Computed values

When a Ga substitutional on Zn in Y3Zn intermetallic in #123 (1 in 8) is calculated with HISS, the density of states N(E) averaged over approximately EF ± 0.4 eV is 0.888 states/eV per atom. We ran r²SCAN+rVV10 on a Fe substitutional on Mn in Mn2IrN (manganese iridium nitride) in #187 (1 in 18) and found that its density of states N(E) averaged over approximately EF ± 0.4 eV is 0.999 states/eV per atom. We ran WC on an Al substitutional on Ge in YZrGe (yttrium zirconium germanide) in #139 (1 in 10) and found that its density of states N(E) averaged over approximately EF ± 0.4 eV is 1.042 states/eV per atom. When an O substitutional on N (next to 3 Sc and 3 Ti) in Sc3Ti5N8 (scandium titanium nitride) in #166 (6.25% O) is calculated with MS0, the density of states N(E) averaged over approximately EF ± 0.4 eV is 0.356 states/eV per atom.